1. parallel MoSi2N4 bilayer with the top layer displaced halfway from AbBcBbA BcCaCcB to AbBcBbA CaAbAaC registry, 4 GPa out-of-plane compression, bottom-to-top site notation, anions capitalized: DFT (LDA) (remark: not checked against measurements) energy (enthalpy) relative to AbBcBbA BcCaCcB stacking 25.27 meV per unit cell, interlayer spacing between the facing atomic planes 2.765 Å